DFT results

At the DFT (r2SCAN) level, Cs2LiTlF6 (Fm-3m, no. 225) shows an enthalpy of formation of -2.7 eV atom⁻¹.